DFT results

Compound, System, Functional, Remark, Electron affinity χ [eV]
GaTe, "sheet, two layers, parallel, Te over a hollow", PBE+D3(BJ), doubtful, 3.94
CdSc2Se4, nanosheet, r²SCAN+rVV10, -, 4.10
InSe, "nanosheet, 2L, θ = 180°, Se atop Se", PBE+D3(BJ), -, 4.48
STeW, "nanosheet, parallel bilayer, S-on-W stacking", DFT-LDA, doubtful, 3.33
InAlO3, sheet, r²SCAN+D4, doubtful, 7.35
S2Sn, "nanosheet, 2L, θ = 180°, S atop S", hybrid DFT (HSE06), -, 5.04
BiSbSe3, "sheet, two layers, parallel, Se over a deeper Se", HSE06+D3(BJ), doubtful, 4.87
SeTeW, "nanosheet, bilayer, 180° twist, Te on top of W", PBE+D3(BJ), doubtful, 4.43
MoS2, "nanosheet, double layer, 180° relative rotation, S facing a hollow of the other layer", DFT (PBE), -, 4.16
AsSbSe2Te, "nanosheet, bilayer, 180° twist, Se on top of As", DFT-LDA, "doubtful: the k-points may have missed a band edge, or a crossing of bands", 4.88
In2S3, "nanosheet, 2L, θ = 180°, S atop S", PBE+D3(BJ), -, 5.84
Al2SeS, sheet, BLYP+D3, doubtful, 3.44
S2W, "nanosheet, parallel bilayer, S-on-W stacking", PBE+D3(BJ), doubtful, 3.91
InTe, "sheet, two layers, turned 180°, Te over In", hybrid DFT (HSE06), -, 3.85
PtTe2, "nanosheet, 2L, θ = 180°, Te atop Te", HSE06@PBE, -, 4.17
MoTe2, "nanosheet, untwisted bilayer, Te facing a hollow of the other layer", rev-vdW-DF2, doubtful, 4.02
CdF2, "sheet, two layers, parallel, F over a deeper F", DFT-LDA, -, 5.98
MoSe2, nanosheet, PBE+D2, -, 3.74
BiSbSe2Te, "nanosheet, two monolayers in the same orientation, selenium above selenium", PBEsol+D3, -, 4.81
BN, "nanosheet, parallel bilayer, N-on-B stacking", rev-vdW-DF2, doubtful, 1.51
SSb2SeTe, "nanosheet, parallel bilayer, Te-on-S stacking", PBE+D3(BJ), doubtful, 5.63
PbSb2Te4, nanosheet, DFT (PBE), -, 4.29
Br2Pb, "nanosheet, parallel bilayer, Br-on-Pb stacking", HSE06@PBE, -, 4.00
Bi2Se3, nanosheet, r²SCAN+rVV10, -, 4.97
GaInS2, "nanosheet, two monolayers in the same orientation, sulfur above sulfur", r²SCAN+D3(BJ), doubtful, 4.02
GaSe, "nanosheet, double layer, 180° relative rotation, Se facing a hollow of the other layer", revPBE+D3(BJ), -, 3.76
SnSSe, "sheet, two layers, parallel, Se over Sn", PBEsol+D3, doubtful, 5.79
SSeW, "nanosheet, bilayer, 180° twist, Se on top of S", hybrid DFT (HSE06), doubtful, 4.46
Sb2SeTe2, "nanosheet, bilayer, parallel stacking, Se above subsurface Te", DFT-LDA, doubtful, 4.16
BiGeSbSe4, nanosheet, rev-vdW-DF2, doubtful, 5.09
InS, "nanosheet, parallel bilayer, S-on-In stacking", optB88-vdW, -, 5.12
SeTeZr, nanosheet, DFT-LDA, doubtful, 5.44